{"compound": "the reaction TiCpCl3* → TiCpCl2* + Cl* on Si-terminated C54-TiSi2(111) precovered with 17.6 Ti per nm²", "system": "1.36 nm² cell", "method": "harmonic transition-state theory on optB88-vdW//rev-vdW-DF2", "remark": "the same calculation in rev-vdW-DF2 missed its lab check on clean surfaces' barriers; may be too fast, as any rise to the separated fragments isn't counted", "log10 of the reaction probability per collision from the gas (300 °C)": 0.0}
{"compound": "theta-Al₂O₃", "space_group": "C2/m, no. 12", "system": "nitrogen–magnesium complex (N_O–Mg_Al), charge +1, spin 1/2, on the O site with 3 Al at a mean 1.83 Å and the Al site with 6 O at a mean 1.93 Å, about C1 symmetry, nucleus: O with 3 Al at 1.76 to 1.88 Å, 2.56 Å from the atom with the most spin", "method": "HSE06", "principal ¹⁷O hyperfine value (smallest in size) [MHz]": -3.26, "principal ¹⁷O hyperfine value (middle in size) [MHz]": -3.33, "principal ¹⁷O hyperfine value (largest in size) [MHz]": -17.4, "core-polarization part of the isotropic ¹⁷O hyperfine coupling [MHz]": 3.44}
{"compound": "amorphous In-Ga-Zn-O (In:Ga:Zn = 3:2:1)", "system": "Ga atom (bonded to 5 O; 2.64 Å from the defect) at an O vacancy holding one H (charge +1; as H on metal; the missing O was bonded to 1 In, 2 Ga and 1 Zn; nearest metals Ga at 1.8 Å, In at 2.0 Å, Ga at 2.6 Å, Zn at 3.1 Å and Ga at 3.2 Å)", "method": "r2SCAN", "remark": "such values missed their lab check; a learned potential made the glass", "quadrupole coupling C_Q of ⁷¹Ga [MHz]": 23.2, "field-gradient asymmetry η": 0.20}
{"compound": "initially clean bixbyite Y₂O₃(111) with 3.1 O atoms per nm² each replaced by 2 Br", "system": "reaction O(surface) + 2 HBr(g) → 2 Br(surface) + H2O(g), in-plane supercell area: 1.94 nm2", "method": "RPBE//r2SCAN+rVV10", "remark": "not checked against measurements; a rebuilt layer, which a real surface needn't reach", "mean reaction energy (from zero up to this coverage) [eV]": -2.10, "mean reaction energy (from 1.5 per nm² up to this coverage) [eV]": -1.36}
{"compound": "indium gallium oxide (amorphous, 1 In per 1 Ga)", "system": "O atom (bonded to 2 In and 1 Ga; 2.90 Å from the defect) at an O vacancy holding one H (charge +1; as H on metal; the missing O was bonded to 2 In and 2 Ga; nearest metals Ga at 2.1 Å, In at 2.2 Å, Ga at 2.4 Å, In at 2.9 Å and In at 3.4 Å)", "method": "r2SCAN", "remark": "not checked against measurements; a learned potential made the glass; the structure isn't a minimum in HSE06; without the cell's charged background, about 0.2 eV higher per unit of positive charge; with the core hole its sign may differ", "initial-state O 1s binding-energy shift (relative to its element's mean in the defect-free film) [eV]": -0.03, "initial-state O 1s binding-energy shift (relative to the same atom without the defect) [eV]": 0.17}
{"compound": "α-cristobalite SiO2(101) with 4.9 F per nm²", "system": "C atom (bonded to 3 H and C; one of 2 alike) of intact adsorbed AlMe2(OiPr), coverage 0.61 per nm²", "method": "PBEsol ΔSCF on r2SCAN+rVV10 geometries", "remark": "not checked against measurements", "core-level C 1s binding-energy shift (relative to C bonded to 3 H and C in gaseous AlMe2(OiPr)) [eV]": 0.80}
{"compound": "reaction Rh(cod)(Cp)* → Rh(cyclo[CCH2CH2CHCHCH2CH2CH])(Cp)* + H* on Rh(211) precovered with 7.9 NH per nm²", "system": "1.78 nm² cell, cod: 1,5-cyclooctadiene", "method": "rev-vdW-DF2", "remark": "this method missed its lab check on clean surfaces' barriers; it binds differently on the clean surface", "energy of the transition state less that on the clean surface, both relative to the gas [eV]": 3.17}
{"compound": "freestanding (001)-oriented film of GeO₂ in the α-PbO₂ structure (Pbcn, 6 cation layers thick)", "system": "indices based on a 4.3 × 5.3 × 4.8 Å unit cell, 2×1 supercell, coverage of 2 HF per 46 Å² on each side", "method": "PBEsol on r2SCAN+rVV10 geometries", "remark": "not checked against measurements", "surface energy (mean of both faces, relative to the crystal and free HF at 0 K) [J/m²]": 0.25, "energy relative to the bulk rutile (P42/mnm) phase and free HF at 0 K [meV per cation]": 157.3, "energy of the crystal that it was cut from relative to the bulk rutile (P42/mnm) phase [meV per cation]": 98.0, "energy change from the bare film (per HF taken up, negative if favorable) [eV]": -1.402}
{"compound": "4H-SiC", "space_group": "P6₃mc, no. 186", "system": "magnesium–aluminum complex (Mg_Si–Al_Si), ground-state configuration in each charge state", "method": "r2SCAN", "remark": "the pair may not be bound; not checked against measurements", "lowest principal value of the elastic dipole (positive if it expands the crystal) (charge -2, Fermi level at the valence band top) [eV]": 11.5, "middle principal value of the elastic dipole (positive if it expands the crystal) (charge -2, Fermi level at the valence band top) [eV]": 16.3, "highest principal value of the elastic dipole (positive if it expands the crystal) (charge -2, Fermi level at the valence band top) [eV]": 20.6}
{"compound": "elementary step AlHCl* + * → AlH* + Cl* on NiAl(100) with Al termination", "method": "rev-vdW-DF2", "remark": "this method missed its lab check; an earlier saddle may be higher", "activation barrier from the adsorbed reactant [eV]": 0.23}
{"compound": "intermediate of the gas-phase ligand exchange AlH(CH3CH(CH3)O)(CH3) + AlH3 → AlH2(CH3CH(CH3)O) + AlH2(CH3)", "system": "singlet state, old and new bonds both present", "method": "r2SCAN-D4//ωB97X-D3(BJ)", "remark": "not checked against measurements", "enthalpy at 298 K relative to the separated reactants [kJ/mol]": -114.7}
{"compound": "SiO₂/GaN(1-100) interface", "system": "Si atom (bonded to 3 O at 1.54 to 1.59 Å; 3.0 Å from the defect's centre; 2.0 Å into the amorphous SiO2 from the interface) at an N vacancy (charge +3; 0.6 Å into the GaN from the interface) in a stack", "method": "HSE06", "remark": "one small model of the interface; includes a wider rearrangement of the stack; atoms move off their sites", "intrinsic-atomic-orbital (IAO) charge of Si (ground state) [e]": 1.87}